DFT results

| compound | space group | system | functional | remark | result |
|---|---|---|---|---|---|
| amorphous TiO2 with 4.1 OH per nm² | - | (ethylcyclopentadienyl)(pyrrolyl)ruthenium adsorbed, 1.46 nm² cell, gas at 10 Pa | transition-state theory on ωB97M-V//r2SCAN+rVV10 | not checked against measurements; one patch of a glass that a learned potential made | log10 of the equilibrium site occupancy (fraction of sites) by the intact molecule at 250 °C, neglecting reactions 0.0 |
| conversion of HF and Ge(OH)3(OGeF3) to GeF4 and Ge(OH)4 in an aqueous medium | - | 1 molar in pure water, molecules treated as undissociated, explicit solvent omitted | PBE0-D3(BJ)/SMD//B3LYP-D4 | checked against only a few measurements; the continuum hydrates HF too weakly | change in Gibbs energy on reaction at 25 °C -6.4 kJ/mol |
| otherwise hydrogen-covered silicon (001)-(2×1) surface with SB steps in the rebonded configuration | - | reaction SiH2Cl* + H* → SiH2* + HCl(g) (elimination from an adsorbed fragment; the group's Cl leaves with the other site's H, and its Si atom bonds to that site) at two neighbouring rebonded atoms at a step's foot (Si-SiH2Cl and Si-H), A = 4.73 nm² per surface cell | rev-vdW-DF2//r2SCAN+rVV10 | not checked against measurements | ΔE to the non-interacting products (reaction energy) 1.93 eV; pre-desorption reaction energy (to adsorbed products) 1.73 eV; E_des of the gaseous product 0.20 eV |
| CsCl-type LuIr | - | r2SCAN-relaxed structure | HSE06 | - | average carrier speed at the Fermi level 8.76 ×10⁵ m/s |
| beta-silicon nitride | P6_3/m, #176 | defect pair of substitutional O on the N site and an O interstitial defect (O_N–O_i), lowest-energy configuration for each charge state | HSE06 | its two charges lie on unlike sites or axes; not checked against measurements | Fermi level above EV at which the stable charge state changes between -1 and -3, for a hydrostatic volume change of -1.5% 5.601 eV; Fermi level above EV at which the stable charge state changes between -1 and -3, for a hydrostatic volume change of +1.5% 5.522 eV; Fermi level above EV at which the stable charge state changes between -1 and -3, for the lowest-energy defect orientation at -1% strain under uniaxial stress along [100] 5.559 eV; Fermi level above EV at which the stable charge state changes between -1 and -3, for the lowest-energy defect orientation at +1% strain under uniaxial stress along [100] 5.564 eV |
| a-InGaZnO4 cooled at a rate of 3 × 10¹² K/s | - | O vacancy (charge +1; the missing O was bonded to 2 In and 1 Ga; nearest metals Ga at 1.7 Å, In at 1.9 Å, In at 2.4 Å, Zn at 3.2 Å and Zn at 3.3 Å) | LAK on r2SCAN geometries | not checked against measurements; a learned potential made the glass; this form is never the stable one in HSE06 | rms EPR linewidth ΔB_rms (whole pattern, In, Ga and H hyperfine structure) 109.7 mT; standard deviation of the complete electron paramagnetic resonance line shape from hyperfine coupling to all indium, gallium and hydrogen nuclei but the single largest contributor 47.0 mT; participation ratio (PR) of the spin density as a fraction of a roughly 170-atom cell 0.052 |
| MeOH adsorbed on hydroxylated bixbyite In2O3(111), with 3.4 bridging OH per nm² | - | molecular adsorbate, areal density 0.56 nm⁻² | rev-vdW-DF2//r2SCAN+rVV10 | not checked against measurements | adsorption energy E_ads (negative = exothermic) -1.04 eV |
| the reaction Mo(CH2CHCH2)Cp(CO)* → Mo(CH2CHCH2)(CO)* + (Cp)* on Mo(321) | - | - | RPBE//rev-vdW-DF2 | this method puts whole depositions too far uphill | ΔE_rxn (species adsorbed separately) -1.09 eV |
| Zr5GeSb3 | P63/mcm | r2SCAN structure | LAK | - | Sharvin conductance per unit area through the (0001) plane 0.365 ×10¹⁵ S/m²; Sharvin conductance per unit area through the (10-10) plane 0.253 ×10¹⁵ S/m²; Sharvin conductance per unit area through the (11-20) plane 0.255 ×10¹⁵ S/m²; Sharvin conductance per unit area through the (10-11) plane 0.327 ×10¹⁵ S/m² |
| initially bare Ru(0001), after adsorbing 1.3 Cl per nm² | - | 0.76 nm² cell | RPBE//r2SCAN+rVV10 | r2SCAN+rVV10 missed its lab check on level shifts | electron work function 4.76 eV; ΔΦ relative to the unmodified surface -0.04 eV |
| free-standing (100) slab of nonpolar orthorhombic (Pbcn) ZrO2 with 6 cation layers | - | Miller indices referred to a 5.0 × 5.6 × 5.2 Å cell, 2 H2O adsorbed per 29 Å² surface cell on each side | PBEsol on r2SCAN+rVV10 geometries | not checked against measurements | energy of the parent bulk crystal relative to the bulk monoclinic (P21/c) phase 159.5 meV per cation |
| the reaction SiH2I* → SiH2* + I* on Si/Ti-terminated C54-TiSi2(131) (axes a < b < c) | - | - | optB88-vdW//rev-vdW-DF2 | the same calculation in rev-vdW-DF2 missed its lab check; no saddle was found on the path | energy of the highest point on the proposed path relative to the adsorbed reactant 0.00 eV |